r2SCAN predicts that In2PdLa in Cmcm has a lowest optical phonon frequency of 67 cm⁻¹, a frequency of the highest optical mode at q = 0 neglecting LO–TO splitting of 154 cm⁻¹ and a La vibrational wavenumber (in phase with its own images) of 98 cm⁻¹. r2SCAN+rVV10 gives InZn2AgTe4 in I-42m a lowest optical phonon frequency of 40 cm⁻¹ and a frequency of the highest optical mode at the Γ point (LO–TO splitting included) of 192 cm⁻¹. r2SCAN+rVV10 gives Cd2ZrF8·6H2O in C2/c a lowest optical phonon frequency of 37 cm⁻¹ and a frequency of the highest optical mode at the Γ point (LO–TO splitting included) of 3486 cm⁻¹. r2SCAN+rVV10 gives CsSnS3 in P-1 a lowest optical phonon frequency of 46 cm⁻¹, a frequency of the highest optical mode at the Γ point (LO–TO splitting included) of 470 cm⁻¹ and a Cs vibrational wavenumber (in phase with its own images) of 60 cm⁻¹. r2SCAN+rVV10 gives cotunnite-type tin(II) chloride in Pnma a lowest optical phonon frequency of 17 cm⁻¹ and a frequency of the highest optical mode at the Γ point (LO–TO splitting included) of 260 cm⁻¹. r2SCAN+rVV10 gives 3R-molybdenum diselenide a lowest optical phonon frequency of 170 cm⁻¹ and a frequency of the highest optical mode at the Γ point (LO–TO splitting included) of 354 cm⁻¹. r2SCAN+rVV10 gives LuRa2CsS4 in Cmmm a lowest optical phonon frequency of 43 cm⁻¹ and a highest vibrational frequency of 269 cm⁻¹. r2SCAN+rVV10 predicts that NbZnOCl4 in Cm has a lowest optical phonon frequency of -39 cm⁻¹ and a frequency of the highest optical mode at the Γ point (LO–TO splitting included) of 751 cm⁻¹. r2SCAN+rVV10 predicts that BiSnSe2Br in C2/m has a lowest optical phonon frequency of 11 cm⁻¹ and a frequency of the highest optical mode at the Γ point (LO–TO splitting included) of 179 cm⁻¹. r2SCAN+rVV10 gives LiSCN in Pmmn a lowest optical phonon frequency of 74 cm⁻¹, a frequency of the highest optical mode at the Γ point (LO–TO splitting included) of 2151 cm⁻¹, a combined spectral width of the hyperbolic regions of 254 cm⁻¹ and a lowest polar transverse optical phonon frequency ω_TO of 143 cm⁻¹. r2SCAN+rVV10 predicts that bismuth pentafluoride in I4/m has a lowest optical phonon frequency of 118 cm⁻¹, a frequency of the highest optical mode at the Γ point (LO–TO splitting included) of 627 cm⁻¹, a combined spectral width of the hyperbolic regions of 228 cm⁻¹ and a lowest polar transverse optical phonon frequency ω_TO of 118 cm⁻¹. r2SCAN predicts that hafnium monohydride in P42/mmc has a lowest optical phonon frequency of 115 cm⁻¹, a frequency of the highest optical mode at q = 0 neglecting LO–TO splitting of 1373 cm⁻¹ and a partial-Hessian vibrational wavenumber of H (other atoms frozen) of 1293 cm⁻¹. r2SCAN+rVV10 predicts that AgScSe2 in R-3m has a lowest optical phonon frequency of 55 cm⁻¹, a frequency of the highest optical mode at the Γ point (LO–TO splitting included) of 286 cm⁻¹ and an Ag vibrational wavenumber (in phase with its own images) of 59 cm⁻¹. r2SCAN+rVV10 gives NbBaO2N in Pmc21 a lowest optical phonon frequency of 93 cm⁻¹ and a frequency of the highest optical mode at the Γ point (LO–TO splitting included) of 974 cm⁻¹. r2SCAN+rVV10 gives SnO in Pmn21 a lowest optical phonon frequency of 103 cm⁻¹, a frequency of the highest optical mode at the Γ point (LO–TO splitting included) of 629 cm⁻¹ and a combined spectral width of the hyperbolic regions of 310 cm⁻¹. r2SCAN+rVV10 predicts that CsClO2 in Cmcm has a lowest optical phonon frequency of 29 cm⁻¹, a frequency of the highest optical mode at the Γ point (LO–TO splitting included) of 887 cm⁻¹, a combined spectral width of the hyperbolic regions of 187 cm⁻¹ and a lowest polar transverse optical phonon frequency ω_TO of 86 cm⁻¹. r2SCAN+rVV10 gives BeTl2SiTe4 in I-42m a lowest optical phonon frequency of 19 cm⁻¹, a frequency of the highest optical mode at the Γ point (LO–TO splitting included) of 444 cm⁻¹ and a Tl vibrational wavenumber (in phase with its own images) of 44 cm⁻¹. r2SCAN+rVV10 gives InTl3Cl4 in Pmm2 a lowest optical phonon frequency of 11 cm⁻¹ and a frequency of the highest optical mode at the Γ point (LO–TO splitting included) of 197 cm⁻¹. r2SCAN+rVV10 gives CsBa2Br4Cl in I4/mcm a lowest optical phonon frequency of 39 cm⁻¹ and a highest vibrational frequency of 167 cm⁻¹. r2SCAN+rVV10 gives niobium oxide diiodide in C2 a lowest optical phonon frequency of 55 cm⁻¹ and a frequency of the highest optical mode at the Γ point (LO–TO splitting included) of 742 cm⁻¹. r2SCAN+rVV10 gives Zr2N2Se in P63/mmc a lowest optical phonon frequency of 73 cm⁻¹, a frequency of the highest optical mode at the Γ point (LO–TO splitting included) of 664 cm⁻¹ and a combined spectral width of the hyperbolic regions of 124 cm⁻¹. r2SCAN+rVV10 predicts that IrNbO2Cl4 in C2/m has a lowest optical phonon frequency of -131 cm⁻¹ and a frequency of the highest optical mode at the Γ point (LO–TO splitting included) of 937 cm⁻¹. r2SCAN+rVV10 gives BiTlCs2Cl6 in R-3 a lowest optical phonon frequency of 26 cm⁻¹ and a highest vibrational frequency of 264 cm⁻¹. r2SCAN+rVV10 predicts that PbSb2Te4 in R-3m has a lowest optical phonon frequency of 33 cm⁻¹ and a frequency of the highest optical mode at the Γ point (LO–TO splitting included) of 166 cm⁻¹. r2SCAN+rVV10 predicts that MoWO6 in R3 has a lowest optical phonon frequency of 93 cm⁻¹ and a frequency of the highest optical mode at the Γ point (LO–TO splitting included) of 1039 cm⁻¹. r2SCAN+rVV10 predicts that TaOI2 in C2/m has a lowest optical phonon frequency of 57 cm⁻¹ and a frequency of the highest optical mode at the Γ point (LO–TO splitting included) of 734 cm⁻¹. r2SCAN+rVV10 predicts that BiPb2NaTe4 in P2/m has a lowest optical phonon frequency of -61 cm⁻¹ and a frequency of the highest optical mode at the Γ point (LO–TO splitting included) of 171 cm⁻¹. r2SCAN+rVV10 predicts that nickel ditelluride in C2/c has a lowest optical phonon frequency of 63 cm⁻¹ and a frequency of the highest optical mode at the Γ point (LO–TO splitting included) of 268 cm⁻¹. r2SCAN+rVV10 gives TaKB2O6 in Pna21 a lowest optical phonon frequency of 23 cm⁻¹, a frequency of the highest optical mode at the Γ point (LO–TO splitting included) of 1545 cm⁻¹, a combined spectral width of the hyperbolic regions of 781 cm⁻¹ and a lowest polar transverse optical phonon frequency ω_TO of 61 cm⁻¹. r2SCAN+rVV10 predicts that HfBa2Te2Se2 in Pnma has a lowest optical phonon frequency of 21 cm⁻¹ and a frequency of the highest optical mode at the Γ point (LO–TO splitting included) of 277 cm⁻¹. r2SCAN+D4 predicts that CdIBr in P3m1 has a lowest optical phonon frequency of 66 cm⁻¹, a frequency of the highest optical mode at the Γ point (LO–TO splitting included) of 164 cm⁻¹, a combined spectral width of the hyperbolic regions of 68 cm⁻¹ and a lowest polar transverse optical phonon frequency ω_TO of 95 cm⁻¹. r2SCAN+D4 predicts that MoLa2O6 in I-42m has a lowest optical phonon frequency of 46 cm⁻¹, a frequency of the highest optical mode at the Γ point (LO–TO splitting included) of 972 cm⁻¹ and a combined spectral width of the hyperbolic regions of 414 cm⁻¹.